First-principles data

When CaGa2GeO6 (R-3) is calculated with AK13, the electron band mass is 0.51 m_e.

We ran hybrid DFT (HSE06) on wolframite-type GaTaO4 (P2/c) and found that its electron band mass is 0.85 m_e.

When PbB2S4 (I422) (on the lattice of PbB2Se4) is calculated with hybrid DFT (HSE06) (remark: doubtful), the electron band mass is 0.59 m_e.

When ScAgCr2O8 (I-4m2) is calculated with DFT (r2SCAN), the electron band mass is 1.42 m_e.

We ran mBJ on LaSc3O6 (Imm2) ((010) biaxial strain, ε = -0.5%) (remark: doubtful) and found that its electron band mass is 6.75 m_e.

We ran DFT (PBEsol) on HfSnMo2O10 (P-1) (remark: doubtful) and found that its electron band mass is 1.80 m_e.

When AuBSe2 (I-42d) is calculated with r2SCAN+D3(BJ)-ATM+SOC, the electron band mass is 0.10 m_e.

We ran DFT (r2SCAN) on Sr2BiNbO6 (C2/m) and found that its electron band mass is 0.49 m_e.

When K3TeO3F3 (R3) (+3% biaxial strain in the (0001) plane, other dimensions held) is calculated with DFT (r2SCAN), the electron band mass is 0.76 m_e.

We ran AM05 on Ag2ReF6 (P-3m1) and found that its electron band mass is 0.51 m_e.

We ran GLLB-SC on SiTe (Cmc2_1) (uniaxial [001] strain of +0.75%) and found that its electron band mass is 0.24 m_e.

We ran DFT (PBEsol) on InGa6N7 (R3) and found that its electron band mass is 0.13 m_e.

We ran DFT (PBEsol) on Rb2NiBrCl2I (Amm2) (remark: doubtful) and found that its electron band mass is 0.92 m_e.

We ran hybrid DFT (HSE06) on BaCaMnO4 (I4mm) (remark: doubtful) and found that its electron band mass is 0.43 m_e.

When PbMoO4 (I4_1/amd) is calculated with DFT (r2SCAN), the electron band mass is 0.92 m_e.

We ran DFT (r2SCAN) on Mg2Cd5S5Se2 (R3m) and found that its electron band mass is 0.27 m_e.